HSEsol run on monoclinic Mg₄Zn₁₂Te₁₅Se (Cm, monoclinic) finished: calculated band gap in the presence of spin-orbit coupling = 2.01 eV, theoretical density = 5.18 g/cm^3, E_compound − E_competing phases = 23 meV per atom